Within CCSD(T) with measured sublimation enthalpies, the reaction IrCp(CO)2(g) + 9/5 N2H4(g) → Ir(s) + 18/5 HCN(g) + 2 CO(g) + 3/2 H2(g) + 7/5 CH4(g) is found to have a Δ_rH(298 K) of 1.53 eV.

Within CCSD(T) with measured sublimation enthalpies and rev-vdW-DF2's formation energy of the solid, the reaction of MoF6(g) with 7/2 SiH2I2(g) to give MoSi2(s), 3/2 SiF4(g) and 7 HI(g) is found to have a Δ_rH(298 K) of -6.78 eV.

Within ωB97M-V with measured sublimation enthalpies, the reaction Ni(acac)2(g) + 6 HCOOH(g) → Ni(s) + 16 CO(g) + 13 H2(g) (acac: acetylacetonate) (remark: this method missed its lab check) is found to have a Δ_rH(298 K) of 13.53 eV.

Within ωB97M-V with measured sublimation enthalpies and rev-vdW-DF2's formation energy of the solid, the reaction Ni(dmap)2(g) + 3 SiH2I2(g) → NiSi(s) + 2 SiI3OCH(CH2N(CH3)2)(CH3)(g) + 3 H2(g) (dmap: 1-dimethylamino-2-propoxide) (remark: this method missed its lab check) is found to have a Δ_rH(298 K) of -4.04 eV.

5 TiI4 + 23 SiCl4 + 16 H2 → Ti5Si3 + 20 SiCl3I + 32 HCl (Ti5Si3 solid, all other species gaseous) was studied in ωB97M-V with measured sublimation enthalpies and rev-vdW-DF2's formation energy of the solid (remark: this method missed its lab check), where its Δ_rH(298 K) equals 22.43 eV.

Within CCSD(T) with measured sublimation enthalpies and rev-vdW-DF2's formation energy of the solid, the gas–solid reaction TiI4(g) + SiCl4(g) + 4 H2(g) -> TiSi(s) + 4 HCl(g) + 4 HI(g) is found to have a Δ_rH(298 K) of 5.32 eV.

Within ωB97M(2) with measured sublimation enthalpies, the reaction 6 AlH3(N(CH3)3)(g) + PtF6(g) → Pt(s) + 6 AlF(g) + 6 N(CH3)3(g) + 9 H2(g) (remark: the same calculation in ωB97M-V missed its lab check) is found to have a Δ_rH(298 K) of -9.63 eV.

the reaction MoO2(acac)2(g) + 1/2 CH3OH(g) → Mo(s) + 13/2 CO(g) + 4 CH4(g) (acac: acetylacetonate) was studied in ωB97M-V with measured sublimation enthalpies (remark: this method missed its lab check), where its Δ_rH(298 K) equals 2.74 eV.

Within ωB97M(2) with measured sublimation enthalpies, Rh(CH2CHCH2)(CO)2(g) + 7/2 O3(g) -> Rh(s) + 5 CO2(g) + 5/2 H2O(g) (remark: the same calculation in ωB97M-V missed its lab check) is found to have a Δ_rH(298 K) of -30.48 eV.

Within ωB97M(2) with measured sublimation enthalpies and rev-vdW-DF2's formation energy of the solid, the reaction CoCp2(g) + 2 SiH3N(CH3)2(g) → CoSi2(s) + 2 CH3NCH2(g) + 5 C2H2(g) + 4 H2(g) (remark: the same calculation in ωB97M-V missed its lab check) is found to have a Δ_rH(298 K) of 11.35 eV.

Within ωB97M-V with measured sublimation enthalpies and rev-vdW-DF2's formation energy of the solid, the reaction TaH3Cp2(g) + 6 SiH2I2(g) → TaSi2(s) + cyclo[CH(SiH3)CHCHCHCH](g) + 3 SiI4(g) + 5/3 CH3CCH(g) + 31/6 H2(g) (remark: this method missed its lab check) is found to have a Δ_rH(298 K) of 1.37 eV.

Within CCSD(T) with measured sublimation enthalpies and rev-vdW-DF2's formation energy of the solid, the reaction 21/2 [AlH(CH3)2]2(g) + 9/4 [CuCl]4(g) → Cu9Al4(s) + 8 Al(CH3)3(g) + 9 Al(CH3)2Cl(g) + 21/2 H2(g) is found to have a Δ_rH(298 K) of -5.16 eV.

Within ωB97M(2) with measured sublimation enthalpies and rev-vdW-DF2's formation energy of the solid, the reaction Ti(CH3)Cl3(g) + 33/8 SiH2I2(g) → TiSi2(s) + 1/4 SiI3CH3(g) + 15/8 SiI4(g) + 9/4 H2(g) + 3/4 CH4(g) + 3 HCl(g) (remark: the same calculation in ωB97M-V missed its lab check) is found to have a Δ_rH(298 K) of 0.36 eV.

Within ωB97M-V with measured sublimation enthalpies, the reaction Co(CH2CHCH2)(CO)3(g) + 9/2 O2(g) → Co(s) + 6 CO2(g) + 5/2 H2(g) (remark: this method missed its lab check) is found to have a Δ_rH(298 K) of -21.15 eV.

the reaction 3 Ni(Me-amd)2(g) + SiHCl3(g) → Ni3Si(s) + 6 CH3NCCH2(g) + 6 HCN(g) + 8 H2(g) + 3 HCl(g) (Me-amd: N,N'-dimethylacetamidinate) was studied in CCSD(T) with measured sublimation enthalpies and rev-vdW-DF2's formation energy of the solid, where its Δ_rH(298 K) equals 16.57 eV.

Within ωB97M-V with measured sublimation enthalpies and rev-vdW-DF2's formation energy of the solid, the reaction 2 NiCp2(g) + 3 Al(C2H5)3(g) → Ni2Al3(s) + 4 CpH(g) + 9 C2H4(g) + 5/2 H2(g) (remark: this method missed its lab check) is found to have a Δ_rH(298 K) of 2.97 eV.